Simulation summary

one-shot HSE06 on r2SCAN+rVV10 orbitals and geometries gives an isolated HfO2(010) slab of 6 cation layers cleaved from the bulk polar orthorhombic Pmn21 phase (indexed on a 3.4 × 5.1 × 3.8 Å cell, with 2 H2O taken up on each face per 26 Å² cell) (remark: not checked against measurements; sensitive to the arrangement of H; the k-mesh can miss a band edge) an ionisation energy (mean of both faces) of 7.25 eV, an electron affinity (mean of both faces) of 1.17 eV and a calculated band gap (counting any surface states) of 6.09 eV.

PBEsol on HSE06 geometries predicts that the Ca_Ga-Fe_Ga complex in beta-gallia (charge -1, spin 5/2, on the Ga site with 6 O at a mean 2.00 Å and the Ga site with 6 O at a mean 2.00 Å, about C1 symmetry, nucleus: Ca with 6 O at 2.16 to 2.31 Å, part of the defect, 3.08 Å from the atom with the most spin) (remark: the isotropic part lacks core polarization) has an isotropic ⁴³Ca hyperfine coupling a of -0.91 MHz and an axial ⁴³Ca hyperfine coupling b (A∥ = a + 2b) of -0.21 MHz.

PBEsol on HSE06 geometries predicts that the Al_Si-B_Si complex in 3C-carborundum [F-43m, #216] (3C polytype, charge -1, spin 1/2, about Cs symmetry, nucleus: C with 3 Si at 1.85 to 1.86 Å and 1 Al at 1.96 Å, 3.28 Å from the atom with the most spin, mean of 2 alike) has an isotropic ¹³C hyperfine coupling a of 3.40 MHz, an axial ¹³C hyperfine coupling b (A∥ = a + 2b) of 3.59 MHz and a net spin on the atom (in its Voronoi cell) of 0.032 electrons.

r2SCAN predicts that N on O's site next to a vacancy of Zn in wurtzite ZnO [P63mc] (charge +1, C1 symmetry, local vibrational mode: the 3rd highest of 3, in a phonon gap) (remark: its lab check passed, but had no case like this; the defect's name may not fit its relaxed structure) has an isotope shift of the harmonic wavenumber (¹⁵N in place of ¹⁴N at the defect's N) of -7.7 cm-1 and an isotope shift of the harmonic wavenumber (¹⁸O in place of ¹⁶O at a nearby O) of -1.9 cm-1.

r2SCAN+rVV10 predicts that the band of the umbrella of CH3 bonded to N (6 modes per cell) at the reacting site after the step O-H* + Mo(NMe2)4 → O-Mo(NMe2)3* + HNMe2 on SiO2(101) (α-cristobalite, 4.9 single silanols/nm²) (1.6 nm² cell) (remark: such values missed their lab check in r2SCAN+rVV10; the product may have lower forms) has a harmonic wavenumber (intensity-weighted mean) of 1425 cm-1 and a harmonic wavenumber with D in place of H of 1078 cm-1.

DD-r2SCAN gives the Mn_Ga-V_N complex in wurtzite gallium mononitride [P6_3mc, #186] (net spin 4 μB at charge +3 and 3 μB at charge +2) (remark: a lower electronic state was found; such values missed their lab check) a vertical emission energy if radiative (electron capture at charge +3) of 2.27 eV and a vertical photoionization energy (hole release from charge +3) of 1.42 eV.

r2SCAN molecular dynamics predicts that a recoil event initiated on the antimony sublattice of antimony tritelluride (tetradymite structure, bonded to 6 Te, 140-atom cell at 0 K, at r2SCAN+rVV10's lattice, kicked about 3° off [10-10], 42° from pointing at a bonded neighbour, on a line that passes 2.1 Å from the Te atom 2.4 Å ahead) (remark: not checked against measurements) has a threshold displacement energy (for any lasting damage) of 9.52 eV.

DD-RSH-CAM gives an Ag_i center in zinc blende gallium monophosphide (remark: this charge state isn't settled) a distance from the Ag atom to its nearest neighbour, P (charge +1) of 2.46 Å and a distance from the Ag atom to its nearest neighbour, P (charge -1) of 2.30 Å.

harmonic transition-state theory on RPBE//rev-vdW-DF2 gives the reaction SiH4* + F* → SiH3* + HF* on Si/Ti-terminated C54-TiSi2(131) (axes a < b < c) (remark: a lower path, on which other bonds change too, may exist) a log10 of the forward rate constant in s⁻¹ (200 °C, per site at unit coverages) of -6.6, a log10 of the forward rate constant in s⁻¹ (300 °C, per site at unit coverages) of -3.2, a log10 of the forward rate constant in s⁻¹ (400 °C, per site at unit coverages) of -0.8 and a log10 of the backward rate constant in s⁻¹ (300 °C, per site at unit coverages) of 3.9.

HSE06 on r2SCAN geometries gives a Zn atom (bonded to 4 O; 3.34 Å from the defect) at interstitial H (charge -1; as H on metal; nearest metals Zn at 1.7 Å, In at 1.9 Å, Zn at 2.2 Å, Zn at 3.3 Å and In at 3.5 Å) in amorphous In-Ga-Zn oxide (In:Ga:Zn = 5:1:6) (remark: such values missed their lab check; a learned potential made the glass; usually not the lowest form at this charge) a quadrupole coupling C_Q of ⁶⁷Zn of 26.6 MHz.

DD-r2SCAN predicts that a C_B center in zinc blende boron nitride (net spin 0 μB at charge +1 and 1 μB at charge 0) (remark: one charge is never the lowest (negative U)) has a transition level above valence band (+1/0) of 5.58 eV and a transition level below conduction band (+1/0) of 1.10 eV.

HISS gives an O vacancy near the interface of orthorhombic HfO2(100) on amorphous Al2O3 (3.9 Å into the amorphous Al2O3 from interface 2, at a site bonded to 3 Al) (remark: one site in one model; a metastable level in HSE06; the same calculation in HSE06 missed its lab check) a transition level above valence band of orthorhombic HfO2 (+1/0) of 4.23 eV.

RPBE on rescaled r2SCAN geometries predicts that one additional C atom incorporated in an amorphous Ta36Si14N50 matrix (in one cell, at the most stable site, with nearby atoms Si 1.84, Ta 2.16, Ta 2.19, Ta 2.19, Ta 2.25 Å away, without zero-point energy) (remark: not checked against measurements; a most stable site has a host atom moved to another place, and a lower one may have been missed; a learned potential made the glass) has a solution energy at the most stable site (per atom, from diamond) of -0.19 eV.

PBEsol gives a monolayer of SnSe isostructural with SnS (at +2% strain along the zigzag axis with the other axis held, in a form that is relaxed from a start with the two planes slid opposite ways, and the metals close together between the chalcogens, on the polar form's lattice) (remark: not checked against measurements; the polar form is unstable) an energy relative to the polar form of 355.54 meV per 4-atom cell.

PBEsol on rescaled r2SCAN geometries gives one additional Ar atom incorporated in an amorphous TiSi matrix (in one cell, at the highest saddle of the easiest endless path, with nearby atoms Ti 2.34, Ti 2.40, Ti 2.45, Si 2.68 Å away, without zero-point energy) (remark: not checked against measurements; a site's energy may be too low, if the glass itself settled; a most stable site has a host atom moved to another place, and a lower one may have been missed; the chain of hops may not join up in DFT; for H in metallic glasses such barriers are mostly above the measured ones; a learned potential made the glass) an activation energy of diffusion of 2.63 eV.

DD-PBE0 on r2SCAN geometries predicts that an Rh atom dissolved interstitially in amorphous La2O3 (charge -1, Fermi level at mid-gap, mean over cells' lowest sites) (remark: not checked against measurements; a learned potential made the glass; the glass settled further in some cells) has a solution energy (against a free Rh atom) of -2.48 eV.

r2SCAN with HSE06 band edges predicts that a K_Si center in zircon-type ZrSiO4 (with the pure elements as reservoirs) (remark: not converged with the cell's size; not checked against measurements) has a formation energy with Fermi level in mid gap of 10.98 eV and a most stable charge with Fermi level in mid gap of -3 e.

r2SCAN predicts that an O atom (bonded to 4 Zn; 2.98 Å from the defect) at an O vacancy with one H 2.4 Å away (charge -1; as H on metal; the missing O was bonded to 1 Ga and 3 Zn; the metals nearest to the vacant site are Zn at 1.6 Å, Ga at 1.8 Å, Zn at 2.0 Å, Zn at 2.5 Å and Zn at 3.5 Å) in amorphous Ga-Zn mixed oxide with a molar Ga-to-Zn ratio of 1:2 (remark: not checked against measurements; a learned potential made the glass; metals trap two of the electrons, and in HSE06 such forms are almost never as stable as charge +1; without the cell's charged background, about 0.2 eV higher per unit of positive charge; with the core hole its sign may differ) has an initial-state O 1s binding-energy shift (relative to its element's mean in the defect-free film) of -0.15 eV and an initial-state O 1s binding-energy shift (relative to the same atom without the defect) of -0.09 eV.

HSE06//r2SCAN+rVV10 gives the removal of one surface atom as SiF4(g) on β-Si3N4(10-10) with 4.5 NH2 and 4.5 NH per nm², after adsorbing 6.0 HF per nm² (1.32 nm² cell) (remark: not checked against measurements; an upper bound) a removal energy (at the easiest site found, with any ligands taken from the surface) of 2.85 eV.

ωB97M-V//ωB97X-D3(BJ) gives the gas-phase ligand-exchange reaction Nb(N(CH3)2)5 + BH3 → NbH(N(CH3)2)4 + BH2N(CH3)2 a Eckart tunneling factor at the highest transition state (100 °C) of 1, a Eckart tunneling factor at the highest transition state (200 °C) of 1, a Eckart tunneling factor at the highest transition state (300 °C) of 1 and a Eckart tunneling factor at the highest transition state (400 °C) of 1.

optB88-vdW//rev-vdW-DF2 predicts that the reaction Cu(hfac)(vtms)(g) + 11/2 H2O2(g) → Cu(s) + vtms(g) + 5 CO2(g) + 3 H2O(g) + 6 HF(g) (hfac: hexafluoroacetylacetonate, vtms: vinyltrimethylsilane, SiC5H12) (remark: this method missed its lab check, putting depositions too far uphill) has an electronic reaction energy of -18.78 eV, a reaction free energy with each gas at 1 bar (200 °C) of -24.97 eV, a reaction free energy with each gas at 1 bar (300 °C) of -26.17 eV and a reaction free energy with each gas at 1 bar (400 °C) of -27.37 eV.

PBEsol gives rutile TiO2 with 4 Sb for Ti and 1 Ti vacancy in 12 formula units (lowest arrangement found, stress-free, space group Pmm2) (remark: not checked against measurements; the rutile cell can't hold a distortion that may lower it; its symmetry isn't settled) a lowest zone-center optical phonon (35-atom cell, no LO-TO splitting) of 2 cm-1 and a highest zone-center optical phonon (35-atom cell, no LO-TO splitting) of 858 cm-1.

r2SCAN on HSE06 geometries predicts that Be on Al's site next to a vacancy of Al in wurtzite AlN [P63mc] (charge -1, spin 3/2, about Cs symmetry, nucleus: Be with 4 N at 1.76 to 1.83 Å, part of the defect, 1.76 Å from the atom with the most spin) (remark: a state with opposed spins is lower; the ground state is unsure) has an isotropic ⁹Be hyperfine coupling a of 1.59 MHz, an axial ⁹Be hyperfine coupling b (A∥ = a + 2b) of -0.33 MHz, a quadrupole coupling eQVzz/h of ⁹Be of -0.17 MHz and a net spin on the atom (in its Voronoi cell) of -0.007 electrons.

HSE06 gives interstitial oxygen close to the interface of m-HfO2(001) with amorphous SiO2 (5.2 Å into the amorphous SiO2 from interface 2, bonded to 1 O + 2 Si at charge +1, bonded to 2 Si at charge -2) (remark: one site in one model; one charge is only metastable; this method missed its lab check; includes rebonding) a vertical level above valence band of monoclinic HfO2 (charge +1 to 0) of 3.51 eV, a relaxation energy after the vertical transition (charge +1 to 0) of 3.73 eV and a mass-weighted displacement ΔQ between the charge states (+1/0) of 11.6 amu^½ Å.